When the reaction SiMe3Cl → SiC2H6* + CH3* + Cl* (SiMe3Cl = chlorotrimethylsilane) on bare Ru(0001) (1.01 nm² cell) is calculated with RPBE//r2SCAN+rVV10 (remark: not checked against measurements; other bonds change too), the E(adsorbed products) − E(separated reactants), with the surface annealed is -0.25 eV. When the reaction Ti(NH)I4* → Ti(NH)I3* + I* on N/Ti-terminated TiN(100) is calculated with rev-vdW-DF2 (remark: this method puts whole depositions too far uphill), the reaction energy for separately adsorbed reactants and products is -1.10 eV. When the reaction MoCl5 → MoCl4* + Cl* at a full inhibitor layer of 1,3-diisopropylimidazol-2-ylidene (bound by IiPr → IiPr*; 0.9 per nm²) on amorphous Al2O3 with 7.2 OH per nm² (1.11 nm² cell) is calculated with rev-vdW-DF2//r2SCAN+rVV10 (remark: not checked against measurements; a product has no bond to the surface, and might desorb; a surface atom is drawn up, over an unknown barrier; one patch of a glass that a learned potential made; the slab has a lower form), the reaction energy from the separated reactants to the adsorbed products is -2.05 eV. We ran r2SCAN+rVV10//rev-vdW-DF2 on the reaction cyclo[C(CCH)CHCH(O)CHCHCH]* → cyclo[C(CC)CHCH(O)CHCHCH]* + H* on Mo(111) (remark: not checked against measurements) and found that its reaction energy for separately adsorbed reactants and products is -0.64 eV. We ran RPBE//rev-vdW-DF2 on the elementary step SiHI* + * → SiI* + H* on CoSi2(111) with Si termination (remark: not checked against measurements) and found that its reaction energy for separately adsorbed reactants and products is -0.33 eV. When the reaction O-H* + AlHMe2 → O-AlHMe* + CH4 (AlHMe2 = hydridodimethylaluminium) on methylated amorphous SiO2 (a model of SiOCH), with 2.8 Si-CH3 and 1.4 OH per nm² (1.45 nm² cell) is calculated with rev-vdW-DF2//r2SCAN+rVV10 (remark: not checked against measurements; one patch of a glass that a learned potential made; the slab may have a lower form), the reaction energy from the separated reactants to the adsorbed products is -2.16 eV, the reaction energy from the separated reactants to the separated products is -2.00 eV and the ΔE_des (gaseous product) is 0.16 eV. We ran rev-vdW-DF2//r2SCAN+rVV10 on the reaction HfCl4 → HfCl3* + Cl* on clean, unfunctionalized surface of amorphous HfO2 (1.19 nm² cell) (remark: not checked against measurements; one patch of a glass that a learned potential made; other bonds change too) and found that its reaction energy from the separated reactants to the adsorbed products is -3.43 eV. We ran r2SCAN+rVV10 on the reaction [C4H10O3P]H* + Hf(NMe2)4 → [C4H10O3P]Hf(NMe2)3* + HNMe2 (Hf(NMe2)4 = tetrakis(dimethylamido)hafnium) at a full inhibitor layer of butylphosphonic acid (bound by BuPO3H2 + OH* → PC4H10O3* + H2O; 4.5 per nm²) on hydroxylated monoclinic ZrO2(-111) facet bearing 4.5 bridging OH groups per square nanometer (1.33 nm² cell) (remark: not checked against measurements; a product has no bond to the surface, and might desorb; other bonds change too; the reference layer relaxed to a lower form; the separated products may be too high) and found that its reaction energy from the separated reactants to the separated products is -0.84 eV.